Relaxed structures from a DFT study of the reaction O-TiCl3* + H2O → O-TiCl2(OH)* + HCl (co-reactant's ligand exchange; following O-H* + TiCl4 → O-TiCl3* + HCl; the grafted Ti is bonded to two O and one OH of the surface) on hydroxylated monoclinic ZrO2(001), with 7.5 bridging OH per nm²

They can include metastable forms, forms that only their symmetry keeps from distorting, and reference structures, such as a clean host or a free molecule. Many lattices were held, and may come from another functional. Learned potentials proposed many of the starting structures, and made any amorphous part.

A slab (3 Cl, 15 H, 72 O, 1 Ti and 32 Zr atoms), relaxed in r2SCAN+rVV10 with the first 36 atoms held:
123
Lattice="10.2553 0 0 0 10.4642 0 0 0 27.5" pbc="T T F"
H 3.344 1.965 6.001
H 8.471 1.965 6.001
H 3.344 7.197 6
H 8.47 7.197 6.002
O 3.894 1.322 6.456
O 9.021 1.323 6.457
O 3.893 6.554 6.456
O 9.021 6.554 6.457
H 0.603 0.282 6.557
H 5.73 0.278 6.562
H 0.602 5.511 6.561
H 5.73 5.51 6.561
O 4.349 3.903 6.783
O 9.478 3.904 6.783
O 4.349 9.136 6.783
O 9.477 9.136 6.783
O 1.222 0.825 7.076
O 6.349 0.824 7.077
O 1.222 6.057 7.077
O 6.349 6.056 7.077
Zr 3.026 5.014 7.702
Zr 8.153 5.014 7.702
Zr 3.026 10.246 7.702
Zr 8.154 10.246 7.702
Zr 5.121 2.435 7.93
Zr 10.249 2.435 7.93
Zr 5.122 7.667 7.93
Zr 10.249 7.667 7.93
O 1.74 3.493 8.247
O 6.868 3.492 8.246
O 1.74 8.725 8.247
O 6.868 8.724 8.246
O 3.649 1.244 9.036
O 8.777 1.244 9.037
O 3.649 6.476 9.036
O 8.777 6.476 9.037
O 4.071 3.925 9.344
O 9.198 3.925 9.34
O 4.071 9.157 9.334
O 9.199 9.156 9.335
O 0.863 1.64 9.842
O 5.99 1.642 9.842
O 0.863 6.87 9.841
O 5.987 6.872 9.849
Zr 2.501 2.798 10.243
Zr 7.625 2.804 10.242
Zr 2.501 8.03 10.236
Zr 7.628 8.032 10.239
Zr 4.763 0.224 10.671
Zr 9.888 0.222 10.674
Zr 4.767 5.453 10.687
Zr 9.892 5.454 10.674
O 1.321 4.285 10.996
O 6.447 4.284 11.004
O 1.311 9.509 10.994
O 6.443 9.516 10.991
O 3.192 1.337 11.625
O 8.314 1.34 11.632
O 3.189 6.572 11.638
O 8.322 6.569 11.627
O 3.663 3.881 11.941
O 8.795 3.88 11.929
O 3.66 9.116 11.91
O 8.787 9.112 11.913
O 0.399 0.924 12.559
O 5.534 0.929 12.561
O 0.412 6.157 12.562
O 5.53 6.154 12.58
Zr 2.088 4.983 12.885
Zr 7.24 4.998 12.9
Zr 2.098 10.238 12.867
Zr 7.224 10.226 12.875
Zr 4.369 2.422 13.324
Zr 9.464 2.418 13.312
Zr 9.465 7.646 13.304
Zr 4.339 7.662 13.298
O 0.908 3.511 13.669
O 6.026 3.558 13.703
O 0.878 8.794 13.701
O 5.996 8.785 13.677
O 2.781 1.296 14.216
O 7.895 1.3 14.231
O 2.756 6.528 14.247
O 7.911 6.537 14.221
O 3.234 3.978 14.546
O 8.371 3.997 14.53
O 3.205 9.218 14.486
O 8.335 9.22 14.488
O 10.212 1.715 15.302
O 5.093 1.763 15.319
O 5.032 7.005 15.308
O 10.198 7.008 15.285
Zr 1.671 2.749 15.607
Zr 6.882 2.775 15.635
Zr 1.684 8.021 15.571
Zr 6.836 8.01 15.606
Zr 3.836 0.212 15.845
Zr 3.862 5.445 15.822
Zr 8.926 0.189 15.875
Zr 8.958 5.466 15.944
O 0.594 4.439 16.334
O 5.626 4.427 16.414
O 0.522 9.66 16.423
O 5.667 9.686 16.411
O 7.407 6.461 16.711
O 2.516 1.316 16.782
O 7.566 1.265 16.79
H 6.264 5.082 16.798
O 2.361 6.396 16.829
H 1.149 10.26 16.873
H 6.294 10.294 16.857
O 3.006 9.001 16.968
O 8.124 9.042 17.041
O 8.121 3.851 17.071
O 2.94 3.912 17.157
H 8.635 8.444 17.6
H 8.611 3.345 17.734
H 3.402 3.312 17.757
H 3.129 8.693 17.87
Ti 1.431 5.061 17.951
Cl 9.895 6.467 18.399
Cl 0.564 3.15 18.966
Cl 2.764 5.582 19.722

A slab (3 Cl, 15 H, 72 O, 1 Ti and 32 Zr atoms), relaxed in r2SCAN+rVV10 with the first 36 atoms held:
123
Lattice="10.2553 0 0 0 10.4642 0 0 0 27.5" pbc="T T F"
H 3.344 1.965 6.001
H 8.471 1.965 6.001
H 3.344 7.197 6
H 8.47 7.197 6.002
O 3.894 1.322 6.456
O 9.021 1.323 6.457
O 3.893 6.554 6.456
O 9.021 6.554 6.457
H 0.603 0.282 6.557
H 5.73 0.278 6.562
H 0.602 5.511 6.561
H 5.73 5.51 6.561
O 4.349 3.903 6.783
O 9.478 3.904 6.783
O 4.349 9.136 6.783
O 9.477 9.136 6.783
O 1.222 0.825 7.076
O 6.349 0.824 7.077
O 1.222 6.057 7.077
O 6.349 6.056 7.077
Zr 3.026 5.014 7.702
Zr 8.153 5.014 7.702
Zr 3.026 10.246 7.702
Zr 8.154 10.246 7.702
Zr 5.121 2.435 7.93
Zr 10.249 2.435 7.93
Zr 5.122 7.667 7.93
Zr 10.249 7.667 7.93
O 1.74 3.493 8.247
O 6.868 3.492 8.246
O 1.74 8.725 8.247
O 6.868 8.724 8.246
O 3.649 1.244 9.036
O 8.777 1.244 9.037
O 3.649 6.476 9.036
O 8.777 6.476 9.037
O 4.073 3.926 9.34
O 9.194 3.922 9.347
O 4.07 9.154 9.334
O 9.199 9.158 9.335
O 0.867 1.634 9.834
O 5.99 1.641 9.841
O 0.864 6.863 9.836
O 5.99 6.872 9.847
Zr 2.503 2.796 10.237
Zr 7.623 2.802 10.25
Zr 2.498 8.029 10.236
Zr 7.629 8.034 10.237
Zr 4.764 0.217 10.669
Zr 9.885 0.232 10.674
Zr 4.773 5.452 10.683
Zr 9.888 5.456 10.677
O 1.307 4.268 11.002
O 6.455 4.287 11.009
O 1.303 9.508 10.998
O 6.442 9.509 10.995
O 3.196 1.333 11.622
O 8.316 1.341 11.632
O 3.195 6.569 11.63
O 8.316 6.57 11.637
O 3.663 3.876 11.921
O 3.653 9.113 11.912
O 8.788 9.115 11.91
O 8.8 3.887 11.958
O 5.544 0.925 12.548
O 0.418 6.174 12.541
O 0.412 0.955 12.554
O 5.529 6.149 12.587
Zr 2.089 4.985 12.87
Zr 7.24 4.995 12.918
Zr 2.087 10.231 12.865
Zr 7.236 10.237 12.872
Zr 4.377 2.413 13.299
Zr 9.491 2.439 13.348
Zr 9.455 7.643 13.299
Zr 4.335 7.652 13.305
O 6.046 3.529 13.679
O 0.904 3.565 13.733
O 0.853 8.804 13.701
O 5.974 8.812 13.691
O 2.792 1.29 14.211
O 7.916 1.317 14.23
O 2.747 6.514 14.229
O 7.878 6.563 14.24
O 3.265 3.957 14.504
O 3.185 9.209 14.484
O 8.323 9.233 14.482
O 8.362 4.018 14.587
O 10.197 6.96 15.246
O 5.086 1.748 15.301
O 10.247 1.705 15.32
O 5.001 7.025 15.315
Zr 1.783 2.703 15.611
Zr 6.86 2.767 15.629
Zr 1.671 8.016 15.572
Zr 6.784 8.048 15.607
Zr 3.847 0.174 15.847
Zr 3.821 5.409 15.818
Zr 8.937 0.193 15.872
Zr 8.879 5.561 15.972
O 5.618 4.435 16.366
O 0.524 9.642 16.428
O 0.387 4.199 16.496
O 5.672 9.71 16.451
H 6.237 5.138 16.701
O 7.322 6.478 16.74
O 2.485 1.232 16.774
O 7.536 1.238 16.772
O 2.269 6.381 16.766
H 1.163 10.26 16.843
H 6.315 10.352 16.837
H 9.998 3.634 16.978
O 3.03 8.949 16.955
O 8.143 9.022 17.013
O 8.122 3.835 17.085
O 2.853 3.962 17.071
H 8.627 8.445 17.618
H 3.119 8.664 17.87
H 7.938 3.824 18.031
Ti 1.716 4.997 18.048
Cl 9.936 6.423 18.322
Cl 0.738 3.349 19.305
Cl 3.059 5.859 19.625

A slab (3 Cl, 15 H, 72 O, 1 Ti and 32 Zr atoms), relaxed in r2SCAN+rVV10 with the first 36 atoms held:
123
Lattice="10.2553 0 0 0 10.4642 0 0 0 27.5" pbc="T T F"
H 3.344 1.965 6.001
H 8.471 1.965 6.001
H 3.344 7.197 6
H 8.47 7.197 6.002
O 3.894 1.322 6.456
O 9.021 1.323 6.457
O 3.893 6.554 6.456
O 9.021 6.554 6.457
H 0.603 0.282 6.557
H 5.73 0.278 6.562
H 0.602 5.511 6.561
H 5.73 5.51 6.561
O 4.349 3.903 6.783
O 9.478 3.904 6.783
O 4.349 9.136 6.783
O 9.477 9.136 6.783
O 1.222 0.825 7.076
O 6.349 0.824 7.077
O 1.222 6.057 7.077
O 6.349 6.056 7.077
Zr 3.026 5.014 7.702
Zr 8.153 5.014 7.702
Zr 3.026 10.246 7.702
Zr 8.154 10.246 7.702
Zr 5.121 2.435 7.93
Zr 10.249 2.435 7.93
Zr 5.122 7.667 7.93
Zr 10.249 7.667 7.93
O 1.74 3.493 8.247
O 6.868 3.492 8.246
O 1.74 8.725 8.247
O 6.868 8.724 8.246
O 3.649 1.244 9.036
O 8.777 1.244 9.037
O 3.649 6.476 9.036
O 8.777 6.476 9.037
O 4.071 3.923 9.337
O 9.199 3.926 9.335
O 4.069 9.157 9.342
O 9.201 9.156 9.337
O 0.864 1.641 9.846
O 5.988 1.639 9.841
O 0.859 6.878 9.842
O 5.992 6.87 9.84
Zr 2.503 2.801 10.243
Zr 7.628 2.798 10.233
Zr 2.497 8.036 10.242
Zr 7.63 8.031 10.239
Zr 4.763 0.224 10.678
Zr 9.9 0.218 10.678
Zr 4.765 5.455 10.672
Zr 9.889 5.457 10.673
O 1.326 4.296 10.98
O 6.439 4.276 10.992
O 1.324 9.517 11.006
O 6.447 9.519 10.984
O 3.188 1.337 11.648
O 8.322 1.336 11.628
O 3.189 6.571 11.63
O 8.322 6.569 11.628
O 3.664 3.876 11.925
O 8.784 3.878 11.912
O 3.663 9.116 11.938
O 8.798 9.11 11.92
O 0.407 0.921 12.568
O 5.539 0.93 12.557
O 0.415 6.164 12.558
O 5.531 6.16 12.554
Zr 2.112 5.01 12.86
Zr 7.215 4.987 12.873
Zr 2.111 10.235 12.904
Zr 7.225 10.214 12.875
Zr 4.355 2.408 13.327
Zr 9.445 2.405 13.29
Zr 4.352 7.656 13.316
Zr 9.493 7.657 13.314
O 0.877 3.549 13.636
O 5.987 3.572 13.703
O 0.908 8.785 13.697
O 6.025 8.761 13.658
O 7.883 1.284 14.219
O 2.773 6.535 14.231
O 7.908 6.518 14.213
O 2.757 1.303 14.279
O 3.208 3.996 14.513
O 8.335 3.966 14.499
O 8.357 9.206 14.5
O 3.253 9.237 14.555
O 5.084 1.74 15.288
O 10.199 1.765 15.274
O 5.093 6.956 15.297
O 10.21 7.009 15.315
Zr 1.65 2.834 15.508
Zr 6.851 2.78 15.635
Zr 1.73 8.017 15.618
Zr 6.871 7.993 15.588
Zr 8.928 0.22 15.867
Zr 3.824 5.457 15.868
Zr 8.921 5.46 15.852
Zr 3.843 0.239 15.953
O 0.525 4.491 16.327
O 5.645 9.6 16.323
O 0.491 9.647 16.419
O 5.617 4.393 16.456
O 2.388 1.394 16.847
O 7.643 1.354 16.784
H 1.141 5.091 16.797
O 2.479 6.533 16.796
O 7.622 6.579 16.792
H 1.064 10.125 17.042
H 6.18 10.05 16.999
O 2.908 3.834 17.09
O 8.093 3.917 17.082
H 6.205 4.856 17.079
O 2.899 9.146 17.112
O 8.042 9.146 17.081
H 8.601 3.308 17.631
H 8.538 8.512 17.607
H 3.334 8.586 17.76
Ti 2.892 2.6 18.347
Cl 4.728 1.103 18.424
Cl 0.763 2.39 19.086
Cl 3.765 3.75 20.062

A slab (3 Cl, 15 H, 72 O, 1 Ti and 32 Zr atoms), relaxed in r2SCAN+rVV10 with the first 36 atoms held:
123
Lattice="10.2553 0 0 0 10.4642 0 0 0 27.5" pbc="T T F"
H 3.344 1.965 6.001
H 8.471 1.965 6.001
H 3.344 7.197 6
H 8.47 7.197 6.002
O 3.894 1.322 6.456
O 9.021 1.323 6.457
O 3.894 6.554 6.456
O 9.021 6.554 6.456
H 0.603 0.282 6.557
H 5.73 0.278 6.562
H 0.602 5.511 6.561
H 5.73 5.51 6.561
O 4.349 3.903 6.783
O 9.478 3.904 6.783
O 4.349 9.136 6.783
O 9.477 9.136 6.783
O 1.222 0.825 7.076
O 6.349 0.824 7.078
O 1.222 6.057 7.077
O 6.349 6.056 7.077
Zr 3.026 5.014 7.702
Zr 8.153 5.014 7.702
Zr 3.026 10.246 7.702
Zr 8.154 10.246 7.702
Zr 5.121 2.435 7.93
Zr 10.249 2.435 7.93
Zr 5.122 7.667 7.93
Zr 10.249 7.667 7.93
O 1.74 3.493 8.247
O 6.868 3.492 8.246
O 1.74 8.725 8.247
O 6.868 8.724 8.246
O 3.649 1.244 9.036
O 8.777 1.244 9.037
O 3.649 6.476 9.036
O 8.777 6.476 9.036
O 4.071 3.925 9.344
O 9.197 3.925 9.34
O 4.071 9.157 9.334
O 9.199 9.156 9.334
O 0.863 1.639 9.842
O 5.989 1.643 9.842
O 0.862 6.87 9.841
O 5.987 6.873 9.849
Zr 2.501 2.798 10.242
Zr 7.625 2.804 10.242
Zr 2.501 8.03 10.236
Zr 7.628 8.032 10.238
Zr 4.763 0.224 10.671
Zr 9.888 0.222 10.674
Zr 4.767 5.453 10.687
Zr 9.892 5.454 10.674
O 1.321 4.285 10.996
O 6.447 4.284 11.004
O 1.311 9.51 10.994
O 6.443 9.516 10.99
O 3.192 1.336 11.626
O 8.314 1.338 11.632
O 3.189 6.571 11.638
O 8.322 6.568 11.627
O 3.663 3.88 11.941
O 8.795 3.879 11.929
O 3.66 9.115 11.91
O 8.787 9.11 11.913
O 0.399 0.923 12.559
O 5.535 0.929 12.561
O 0.411 6.155 12.561
O 5.529 6.152 12.581
Zr 2.088 4.982 12.885
Zr 7.24 4.997 12.9
Zr 2.098 10.237 12.868
Zr 7.224 10.225 12.875
Zr 4.37 2.421 13.325
Zr 9.464 2.417 13.312
Zr 9.465 7.644 13.304
Zr 4.338 7.661 13.298
O 0.909 3.51 13.669
O 6.027 3.556 13.703
O 0.877 8.792 13.701
O 5.995 8.783 13.677
O 2.781 1.295 14.217
O 7.896 1.3 14.23
O 2.755 6.526 14.247
O 7.912 6.536 14.221
O 3.235 3.976 14.546
O 8.372 3.996 14.53
O 3.204 9.216 14.485
O 8.335 9.219 14.487
O 10.213 1.713 15.302
O 5.095 1.759 15.32
O 5.031 7.004 15.308
O 10.2 7.004 15.284
Zr 1.672 2.747 15.607
Zr 6.883 2.772 15.635
Zr 1.685 8.018 15.57
Zr 6.836 8.006 15.605
Zr 3.836 0.21 15.848
Zr 3.862 5.442 15.822
Zr 8.926 0.187 15.875
Zr 8.959 5.464 15.945
O 0.595 4.437 16.337
O 5.626 4.425 16.413
O 0.523 9.657 16.42
O 5.667 9.681 16.413
O 7.405 6.457 16.711
O 2.519 1.317 16.783
O 7.567 1.262 16.79
H 6.264 5.082 16.795
O 2.362 6.395 16.829
H 1.149 10.247 16.883
H 6.293 10.288 16.861
O 3.003 9 16.971
O 8.124 9.038 17.04
O 8.122 3.848 17.072
O 2.941 3.91 17.159
H 8.635 8.441 17.6
H 8.612 3.343 17.736
H 3.402 3.308 17.757
H 3.158 8.659 17.856
Ti 1.431 5.06 17.954
Cl 9.894 6.467 18.399
Cl 0.563 3.156 18.979
Cl 2.769 5.585 19.72

A slab (3 Cl, 17 H, 73 O, 1 Ti and 32 Zr atoms), relaxed in r2SCAN+rVV10 with the first 36 atoms held:
126
Lattice="10.2553 0 0 0 10.4642 0 0 0 27.5" pbc="T T F"
H 3.344 1.965 6.001
H 8.471 1.965 6.001
H 3.344 7.197 6
H 8.47 7.197 6.002
O 3.894 1.322 6.456
O 9.021 1.323 6.457
O 3.894 6.554 6.456
O 9.021 6.554 6.456
H 0.603 0.282 6.557
H 5.73 0.278 6.562
H 0.602 5.511 6.561
H 5.73 5.51 6.561
O 4.349 3.903 6.783
O 9.478 3.904 6.783
O 4.349 9.136 6.783
O 9.477 9.136 6.783
O 1.222 0.825 7.076
O 6.349 0.824 7.078
O 1.222 6.057 7.077
O 6.349 6.056 7.077
Zr 3.026 5.014 7.702
Zr 8.153 5.014 7.702
Zr 3.026 10.246 7.702
Zr 8.154 10.246 7.702
Zr 5.121 2.435 7.93
Zr 10.249 2.435 7.93
Zr 5.122 7.667 7.93
Zr 10.249 7.667 7.93
O 1.74 3.493 8.247
O 6.868 3.492 8.246
O 1.74 8.725 8.247
O 6.868 8.724 8.246
O 3.649 1.244 9.036
O 8.777 1.244 9.037
O 3.649 6.476 9.036
O 8.777 6.476 9.036
O 4.071 3.923 9.342
O 9.195 3.921 9.341
O 4.074 9.158 9.336
O 9.195 9.155 9.34
O 0.865 1.636 9.836
O 5.992 1.64 9.845
O 0.866 6.866 9.827
O 5.99 6.87 9.847
Zr 2.502 2.793 10.239
Zr 7.625 2.805 10.247
Zr 2.5 8.03 10.231
Zr 7.623 8.039 10.245
Zr 4.773 0.222 10.68
Zr 9.886 0.226 10.674
Zr 4.768 5.45 10.68
Zr 9.888 5.459 10.668
O 1.315 4.278 10.986
O 6.442 4.276 11.013
O 1.312 9.514 10.985
O 6.444 9.514 11.009
O 3.196 1.334 11.633
O 8.312 1.342 11.644
O 3.2 6.572 11.619
O 8.315 6.572 11.632
O 3.656 3.875 11.937
O 8.787 3.888 11.937
O 3.662 9.116 11.909
O 8.788 9.121 11.928
O 0.409 0.941 12.543
O 0.423 6.181 12.517
O 5.538 0.926 12.579
O 5.535 6.155 12.575
Zr 2.083 4.992 12.86
Zr 7.236 4.994 12.91
Zr 2.09 10.232 12.861
Zr 7.245 10.233 12.912
Zr 4.35 2.405 13.327
Zr 9.457 2.41 13.319
Zr 9.453 7.637 13.302
Zr 4.363 7.669 13.282
O 0.872 3.568 13.683
O 5.997 3.566 13.716
O 0.886 8.771 13.664
O 6.024 8.78 13.686
O 2.746 1.291 14.23
O 2.798 6.516 14.201
O 7.898 6.541 14.229
O 7.885 1.316 14.261
O 3.216 3.97 14.535
O 3.213 9.218 14.484
O 8.361 9.238 14.544
O 8.356 3.996 14.553
O 10.212 1.722 15.245
O 10.254 6.889 15.195
O 5.026 1.77 15.34
O 5.043 7.009 15.312
Zr 1.709 7.978 15.5
Zr 1.654 2.783 15.585
Zr 6.837 2.764 15.632
Zr 6.842 8.036 15.62
Zr 3.894 5.427 15.791
Zr 3.744 0.222 15.88
Zr 8.965 5.463 15.939
Zr 8.929 0.251 15.993
O 0.472 9.484 16.297
O 5.632 4.438 16.448
O 5.569 9.667 16.409
O 0.595 4.402 16.455
O 7.432 6.464 16.723
O 7.416 1.24 16.795
O 2.415 1.356 16.82
H 6.286 5.124 16.755
O 2.399 6.404 16.763
H 6.2 10.304 16.816
O 8.152 3.803 17.038
O 2.877 9.04 17.04
O 8.04 9.072 17.1
H 0.896 9.665 17.148
O 2.952 3.927 17.162
H 3.365 8.481 17.655
H 8.545 8.464 17.653
H 0.765 1.085 17.763
H 3.45 3.355 17.758
O 10.065 0.904 17.922
H 8.085 3.719 17.994
Ti 1.5 5.136 17.967
Cl 9.983 6.606 18.345
H 9.767 1.665 18.447
Cl 0.675 3.493 19.38
Cl 3.017 5.805 19.568

A slab (3 Cl, 17 H, 73 O, 1 Ti and 32 Zr atoms), relaxed in r2SCAN+rVV10 with the first 36 atoms held:
126
Lattice="10.2553 0 0 0 10.4642 0 0 0 27.5" pbc="T T F"
H 3.344 1.965 6.001
H 8.471 1.965 6.001
H 3.344 7.197 6
H 8.47 7.197 6.002
O 3.894 1.322 6.456
O 9.021 1.323 6.457
O 3.894 6.554 6.456
O 9.021 6.554 6.456
H 0.603 0.282 6.557
H 5.73 0.278 6.562
H 0.602 5.511 6.561
H 5.73 5.51 6.561
O 4.349 3.903 6.783
O 9.478 3.904 6.783
O 4.349 9.136 6.783
O 9.477 9.136 6.783
O 1.222 0.825 7.076
O 6.349 0.824 7.078
O 1.222 6.057 7.077
O 6.349 6.056 7.077
Zr 3.026 5.014 7.702
Zr 8.153 5.014 7.702
Zr 3.026 10.246 7.702
Zr 8.154 10.246 7.702
Zr 5.121 2.435 7.93
Zr 10.249 2.435 7.93
Zr 5.122 7.667 7.93
Zr 10.249 7.667 7.93
O 1.74 3.493 8.247
O 6.868 3.492 8.246
O 1.74 8.725 8.247
O 6.868 8.724 8.246
O 3.649 1.244 9.036
O 8.777 1.244 9.037
O 3.649 6.476 9.036
O 8.777 6.476 9.036
O 4.072 3.924 9.341
O 9.195 3.919 9.338
O 4.073 9.156 9.348
O 9.196 9.157 9.339
O 0.863 1.639 9.839
O 5.993 1.637 9.844
O 0.866 6.87 9.832
O 5.991 6.871 9.84
Zr 2.503 2.793 10.234
Zr 7.627 2.802 10.248
Zr 2.497 8.032 10.238
Zr 7.618 8.044 10.241
Zr 4.778 0.222 10.688
Zr 9.89 0.226 10.673
Zr 4.765 5.458 10.678
Zr 9.889 5.454 10.665
O 1.312 4.274 10.984
O 6.443 4.281 11.002
O 1.325 9.528 10.983
O 6.444 9.509 11.021
O 3.199 1.341 11.633
O 8.323 1.339 11.643
O 3.199 6.583 11.62
O 8.314 6.578 11.627
O 3.654 3.89 11.93
O 8.79 3.882 11.931
O 8.791 9.125 11.924
O 3.661 9.13 11.954
O 0.406 6.156 12.523
O 0.413 0.923 12.558
O 5.55 0.933 12.57
O 5.541 6.17 12.565
Zr 2.07 4.98 12.866
Zr 7.237 4.993 12.895
Zr 2.081 10.219 12.883
Zr 7.259 10.24 12.932
Zr 4.349 2.415 13.294
Zr 9.469 2.409 13.327
Zr 9.431 7.64 13.28
Zr 4.362 7.661 13.298
O 0.919 8.705 13.618
O 0.891 3.547 13.701
O 5.995 3.578 13.693
O 6.013 8.799 13.704
O 2.762 1.271 14.22
O 2.803 6.481 14.197
O 7.891 6.544 14.222
O 7.9 1.336 14.254
O 3.225 3.933 14.549
O 8.358 4.01 14.533
O 8.381 9.23 14.544
O 3.211 9.162 14.604
O 10.233 6.875 15.177
O 10.223 1.739 15.274
O 5.062 1.751 15.261
O 5.052 6.992 15.307
Zr 1.642 7.937 15.487
Zr 1.671 2.745 15.626
Zr 6.857 2.762 15.601
Zr 6.868 8.006 15.595
Zr 3.842 0.26 15.832
Zr 3.901 5.412 15.781
Zr 8.955 5.443 15.951
Zr 8.948 0.272 16.101
O 0.671 9.526 16.249
O 0.629 4.427 16.445
O 5.639 4.414 16.421
O 5.582 9.627 16.437
H 6.293 5.108 16.731
O 7.391 6.395 16.708
O 7.323 1.216 16.769
O 2.589 1.364 16.824
O 2.432 6.453 16.765
H 6.227 10.3 16.781
O 8.192 3.747 17.011
O 8.12 8.969 17.014
H 0.716 10.065 17.088
O 2.977 3.962 17.194
O 3.028 9.072 17.447
H 3.457 3.356 17.773
O 9.911 0.546 17.892
H 8.327 3.443 17.913
H 3.535 8.359 17.869
H 8.197 8.747 17.946
Ti 1.497 5.14 17.968
H 2.446 9.442 18.128
Cl 9.953 6.56 18.332
H 10.08 1.361 18.379
Cl 0.792 3.423 19.322
Cl 2.938 6.001 19.585

A slab (3 Cl, 17 H, 73 O, 1 Ti and 32 Zr atoms), relaxed in r2SCAN+rVV10 with the first 36 atoms held:
126
Lattice="10.2553 0 0 0 10.4642 0 0 0 27.5" pbc="T T F"
H 3.344 1.965 6.001
H 8.471 1.965 6.001
H 3.344 7.197 6
H 8.47 7.197 6.002
O 3.894 1.322 6.456
O 9.021 1.323 6.457
O 3.894 6.554 6.456
O 9.021 6.554 6.456
H 0.603 0.282 6.557
H 5.73 0.278 6.562
H 0.602 5.511 6.561
H 5.73 5.51 6.561
O 4.349 3.903 6.783
O 9.478 3.904 6.783
O 4.349 9.136 6.783
O 9.477 9.136 6.783
O 1.222 0.825 7.076
O 6.349 0.824 7.078
O 1.222 6.057 7.077
O 6.349 6.056 7.077
Zr 3.026 5.014 7.702
Zr 8.153 5.014 7.702
Zr 3.026 10.246 7.702
Zr 8.154 10.246 7.702
Zr 5.121 2.435 7.93
Zr 10.249 2.435 7.93
Zr 5.122 7.667 7.93
Zr 10.249 7.667 7.93
O 1.74 3.493 8.247
O 6.868 3.492 8.246
O 1.74 8.725 8.247
O 6.868 8.724 8.246
O 3.649 1.244 9.036
O 8.777 1.244 9.037
O 3.649 6.476 9.036
O 8.777 6.476 9.036
O 4.07 3.924 9.343
O 9.195 3.92 9.338
O 9.196 9.155 9.339
O 4.073 9.156 9.35
O 0.868 1.633 9.826
O 5.996 1.633 9.843
O 0.869 6.863 9.83
O 5.992 6.868 9.838
Zr 2.501 2.792 10.234
Zr 7.627 2.804 10.248
Zr 2.498 8.028 10.239
Zr 7.617 8.043 10.241
Zr 4.78 0.223 10.689
Zr 9.892 0.226 10.667
Zr 4.764 5.458 10.679
Zr 9.888 5.455 10.669
O 1.301 4.261 11.002
O 6.435 4.273 11.01
O 1.321 9.518 10.987
O 6.441 9.501 11.033
O 3.204 1.342 11.627
O 8.326 1.338 11.641
O 3.201 6.583 11.617
O 8.313 6.578 11.629
O 3.649 3.895 11.935
O 8.788 3.886 11.926
O 8.792 9.126 11.927
O 3.662 9.132 11.961
O 0.433 0.944 12.524
O 0.406 6.164 12.53
O 5.556 0.942 12.574
O 5.547 6.179 12.561
Zr 2.067 4.984 12.876
Zr 7.239 4.994 12.899
Zr 2.078 10.22 12.88
Zr 7.262 10.239 12.939
Zr 4.345 2.42 13.29
Zr 9.477 2.406 13.317
Zr 9.421 7.64 13.289
Zr 4.374 7.663 13.301
O 0.905 8.718 13.638
O 0.875 3.577 13.744
O 5.983 3.594 13.712
O 6.006 8.817 13.73
O 2.773 1.27 14.209
O 2.817 6.497 14.187
O 7.888 6.535 14.227
O 7.914 1.339 14.254
O 8.361 4.002 14.521
O 8.378 9.216 14.545
O 3.216 3.934 14.556
O 3.2 9.165 14.61
O 0.013 1.669 15.198
O 10.227 6.878 15.205
O 5.037 1.77 15.267
O 5.077 6.982 15.315
Zr 1.633 7.938 15.494
Zr 1.671 2.709 15.639
Zr 6.85 2.763 15.603
Zr 6.892 8.011 15.621
Zr 3.883 0.232 15.819
Zr 3.919 5.404 15.778
Zr 8.969 5.394 15.969
Zr 8.952 0.294 16.121
O 0.632 9.553 16.339
O 5.601 9.614 16.446
O 0.609 4.353 16.543
O 5.657 4.406 16.454
O 7.257 1.176 16.726
O 2.387 6.393 16.682
O 7.475 6.417 16.735
O 2.53 1.233 16.802
H 6.288 5.06 16.847
H 1.104 10.289 16.779
H 6.24 10.304 16.788
O 8.187 3.713 17.054
O 8.115 9.027 17.102
O 2.991 3.91 17.179
O 3.005 8.942 17.416
H 8.745 3.065 17.519
O 9.82 1.159 17.744
H 8.598 8.426 17.681
H 3.52 3.389 17.796
H 3.447 8.184 17.857
Ti 1.552 5.131 17.987
H 2.415 9.313 18.089
Cl 10.049 6.606 18.384
H 9.532 1.066 18.656
Cl 3.27 6.168 19.321
Cl 1.076 3.645 19.589
